According to r²SCAN+rVV10 shifted to the HSE06 gap, C8H7NO6 (P21/m) has a direct-transition absorption onset at α = 1 × 10⁴ cm⁻¹ of 4.48 eV, a calculated blueshift of the absorption onset from the bandgap of 0.24 eV, a direct-transition absorption onset at α = 10 × 10⁴ cm⁻¹ of 5.27 eV, an absorption coefficient at 589 nm from direct transitions of 0.00 per μm and an ideal solar cell efficiency for a 0.5 μm thick absorber with direct absorption only of 0.0 %.